DFT results

| Compound | Space group | System | Method | Remark | Result |
|---|---|---|---|---|---|
| monoclinic HfO2 | P21/c, #14 | Nb-C pair (Nb_Hf–C_O), defect charge -1, O site with CN = 4, host d(O–Hf) = 2.14–2.25 Å | r2SCAN meta-GGA | such values missed their lab check | initial-state O 1s binding-energy shift from the perfect crystal (mean over 2 atoms 2.3 Å from the defect's centre, the lower in value of 2 sorts there) -0.21 eV; initial-state O 1s binding-energy shift from the perfect crystal (one atom 2.3 Å from the defect's centre, the higher in value of 2 sorts there) -0.03 eV; initial-state O 1s binding-energy shift from the perfect crystal (one atom 2.6 Å from the defect's centre) -0.01 eV; initial-state O 1s binding-energy shift from the perfect crystal (one atom 2.8 Å from the defect's centre) -0.13 eV; initial-state O 1s binding-energy shift from the perfect crystal (one atom 3.2 Å from the defect's centre, the lower in value of 2 sorts there) -0.31 eV; initial-state O 1s binding-energy shift from the perfect crystal (one atom 3.2 Å from the defect's centre, the higher in value of 2 sorts there) -0.20 eV |
| m-ZrO2 | - | Sr-C pair (Sr_Zr–C_O), defect charge +2, O site with CN = 3, host d(O–Zr) = 2.05–2.16 Å | r2SCAN meta-GGA | such values missed their lab check | initial-state O 1s binding-energy shift from the perfect crystal (one atom 3.1 Å from the defect's centre) -0.21 eV; initial-state O 1s binding-energy shift from the perfect crystal (one atom 3.2 Å from the defect's centre) 2.74 eV; initial-state O 1s binding-energy shift from the perfect crystal (one atom 3.4 Å from the defect's centre, the lower in value of 2 sorts there) 0.27 eV; initial-state O 1s binding-energy shift from the perfect crystal (one atom 3.4 Å from the defect's centre, the higher in value of 2 sorts there) 0.56 eV; initial-state O 1s binding-energy shift from the perfect crystal (one atom 4.3 Å from the defect's centre) 0.69 eV; initial-state O 1s binding-energy shift from the perfect crystal (one atom 4.4 Å from the defect's centre) 0.55 eV |